crystal  symmetry  theory  formation energy per atom [eV atom⁻¹]  observed
V7Pt  I4/mmm  DFT (PBEsol)  -0.3  -
Ti3Pt3PbSi2  Imm2  BEEF-vdW  -0.7  -
Cs2LaBiS4  P2/m  r2SCAN+D4  -1.6  -
YPtNi  Imma  MACE-MPA-0 (machine-learned potential)  -0.8  -
TaMoC2  P-6  SOGGA  0.0  -
Zr3Cu2AuAl3  P-62m  HSE06 hybrid DFT  -0.5  -
Cd2Hg4Se3S3  P1  PET-OMAD-S (machine-learned potential)  -0.3  -
AlSb  F-43m  PET-MAD-S 1.6 (machine-learned potential)  -0.3  formation enthalpy -50.2 kJ/mol
Ba2MgCdGa6  C222  OFR2  -0.4  -
HfRu2Si2  I4/mmm  HSE06 hybrid DFT  -0.9  -
MgHgTh2N4  Pmm2  DFT (PBEsol)  -1.0  -
Al4N3Sb  Pmm2  DFT (PBEsol)  -0.8  -